Simulation summary

formula & symmetry & theory & result \\
\hline
HfNi$_{2}$Cu & Pmmn, no. 59 & r²SCAN & Fermi-level DOS projected onto Hf 5d orbitals (per eV per Hf atom) 0.60; Fermi-level DOS projected onto Ni 3d orbitals (per eV per Ni atom) 0.35; Fermi-level DOS projected onto Cu 3d orbitals (per eV per Cu atom) 0.12 \\
Bi$_{2}$CdZrO$_{6}$ & R3, no. 146 & r2SCAN+SOC & spin splitting ΔE$_{VB}$ 15 meV; energy separation of the spin-split conduction bands 360 meV; conduction-band spin-splitting coefficient α 1.2 eV Å \\
Rb$_{3}$Y$_{2}$InS$_{6}$ & C2/m, no. 12 & r²SCAN & r2SCAN gap without SOC 2.43 eV \\
PaAmO4 & P4/mmm & r²SCAN & in-plane (ab) hole effective mass 3.2 m0; hole eff. mass (c direction) 7.0 m0 \\